{"formula": "Zn15Ni13Mn2O30(OH)2", "sg": "Cm, #8", "xc": "r2SCAN+U", "net magnetization [μB per atom]": 0.00}
{"formula": "ordered K0.5Na0.5Si", "sg": "I41/acd, #142", "xc": "r²SCAN", "net magnetization [μB per atom]": 0.00}
{"formula": "TaV2C2As2", "sg": "P-3m1, #164", "xc": "PBEsol", "net magnetization [μB per atom]": 0.00}
{"formula": "ordered IrGa0.25Al0.75", "sg": "P4/mmm, #123", "xc": "r²SCAN", "net magnetization [μB per atom]": 0.00}